gaseous WO(NMe2)⁻ (triplet, anion of: (dimethylamido)oxotungsten) was studied in r2SCAN-D4//ωB97X-D3(BJ) (remark: the singlet is spin-contaminated, so the true gap is probably about twice this; a ground state's spin is unsure), where its triplet-to-singlet electronic energy change equals -0.02 eV. gaseous Ni(OMe)2 (name: dimethoxonickel) was studied in PBE0-D3(BJ)//ωB97X-D3(BJ) (remark: the singlet is spin-contaminated, so the true gap is probably about twice this), where its triplet-to-singlet electronic energy change equals 0.48 eV. Within B2GP-PLYP-D3(BJ)//ωB97X-D3(BJ), gaseous Ti(OiPr)⁺ (triplet, cation of: isopropoxotitanium) (remark: the singlet is spin-contaminated, so the true gap is probably about twice this) is found to have a triplet-to-singlet electronic energy change of 0.46 eV. gaseous SiPh⁻ (triplet, anion of: phenylsilicon) was studied in r2SCAN-D4//ωB97X-D3(BJ) (remark: the singlet is spin-contaminated, so the true gap is probably about twice this), where its triplet-to-singlet electronic energy change equals 0.14 eV. Within ωB97M-V//ωB97X-D3(BJ), gaseous Ru(O)H⁺ (triplet, cation of: hydridooxoruthenium) (remark: the singlet is spin-contaminated, so the true gap may differ much; a ground state's spin is unsure) is found to have a triplet-to-singlet electronic energy change of 0.05 eV. gaseous TiF2(NH3) (name: amminedifluorotitanium) was studied in ωB97M-V//ωB97X-D3(BJ) (remark: the singlet is spin-contaminated, so the true gap is probably about twice this), where its triplet-to-singlet electronic energy change equals 0.28 eV. gaseous ReO(OH) (name: hydroxooxorhenium) was studied in PBE0-D3(BJ)//ωB97X-D3(BJ) (remark: the singlet is spin-contaminated, so the true gap is probably about twice this), where its triplet-to-singlet electronic energy change equals 0.34 eV. Within PBE0-D3(BJ)//ωB97X-D3(BJ), gaseous PtF5⁺ (triplet, cation of: platinum pentafluoride) (remark: the singlet is spin-contaminated, so the true gap is probably about twice this) is found to have a triplet-to-singlet electronic energy change of 0.15 eV. gaseous ReCl5 (name: rhenium pentachloride) was studied in r2SCAN-D4//ωB97X-D3(BJ) (remark: the singlet is spin-contaminated, so the true gap is probably about twice this), where its triplet-to-singlet electronic energy change equals 0.28 eV. gaseous GeCl⁻ (triplet, anion of: chlorogermylidyne radical) was studied in B2GP-PLYP-D3(BJ)//ωB97X-D3(BJ) (remark: the singlet is spin-contaminated, so the true gap is probably about twice this), where its triplet-to-singlet electronic energy change equals 0.24 eV. Within B2GP-PLYP-D3(BJ)//ωB97X-D3(BJ), gaseous Ge(CF3)⁻ (triplet, anion of: (trifluoromethyl)germanium) (remark: the singlet is spin-contaminated, so the true gap is probably about twice this) is found to have a triplet-to-singlet electronic energy change of 0.25 eV. Within r2SCAN-D4//ωB97X-D3(BJ), gaseous Si(NHtBu)⁻ (triplet, anion of: (tert-butylamido)silicon) (remark: the singlet is spin-contaminated, so the true gap may differ much; a ground state's spin is unsure; the ion is at best metastable) is found to have a triplet-to-singlet electronic energy change of 0.09 eV. Within B2GP-PLYP-D3(BJ)//ωB97X-D3(BJ), gaseous Ru(allyl)⁺ (triplet, cation of: (allyl)ruthenium) (remark: the singlet is spin-contaminated, so the true gap is probably about twice this) is found to have a triplet-to-singlet electronic energy change of 0.36 eV. Within B2GP-PLYP-D3(BJ)//ωB97X-D3(BJ), gaseous TiCl(OH)2⁻ (triplet, anion of: chlorodihydroxotitanium) (remark: the singlet is spin-contaminated, so the true gap may differ much; a ground state's spin is unsure) is found to have a triplet-to-singlet electronic energy change of 0.17 eV. gaseous VCp2⁺ (triplet, cation of: bis(cyclopentadienyl)vanadium) was studied in PBE0-D3(BJ)//ωB97X-D3(BJ) (remark: the singlet is spin-contaminated, so the true gap is probably about twice this), where its triplet-to-singlet electronic energy change equals 0.37 eV. Within r2SCAN-D4//ωB97X-D3(BJ), gaseous WCl2(NH2)⁺ (triplet, cation of: amidodichlorotungsten) (remark: the singlet is spin-contaminated, so the true gap may differ much; a ground state's spin is unsure) is found to have a triplet-to-singlet electronic energy change of 0.07 eV.